DFT results

Within GAM, Va_Co^0 (site 1 of 5) in Co7Ni5 (Pmm2) (supercell of 36 atoms) is found to have a density of states within about 0.4 eV of the Fermi energy of 1.138 states/eV per atom, a spin polarisation near the Fermi level of -76.97 %, a total spin moment ms of the cell of 45.8 μ_B and a largest local magnetic moment (spin contribution) of 1.871 μ_B.

CaCuSb (P63/mmc) was studied in r2SCAN, where its density of states within about 0.4 eV of the Fermi energy equals 0.187 states/eV per atom.

Va_Fr^0 in Fr2CuF5 (P4/mmm) (supercell of 32 atoms) was studied in HSE06, where its density of states within about 0.4 eV of the Fermi energy equals 0.180 states/eV per atom, its spin polarisation near the Fermi level equals 96.68 %, its total spin moment ms of the cell equals 7 μ_B and its largest local magnetic moment (spin contribution) equals 1.214 μ_B.

Within r2SCAN, P_Sb (5-fold site) in uranium diantimonide (P4/nmm) (substituted fraction x = 1/16) (remark: doubtful: the cells may be in different spin or electronic states, so their differences needn't come from the stated change) is found to have a density of states within about 0.4 eV of the Fermi energy of 0.883 states/eV per atom.